Calculated properties

Within HSE06, Au2GeBi2 (space group P-1) is found to have a calculated electronic band gap Eg with SOC included of 0.00 eV. Y2NiGe6 (space group Cmmm) was studied in r2SCAN, where its CIE 1976 lightness equals 80, its a* coordinate in CIELAB color space equals 0.00, its CIE b* equals 6 and its C* value in CIELAB color space equals 6.